r²SCAN+rVV10 gives GeSiSe3 in P-31m a nearest-neighbour Si–Se distance of 2.27 Å and a nearest-neighbour Ge–Se distance of 2.73 Å.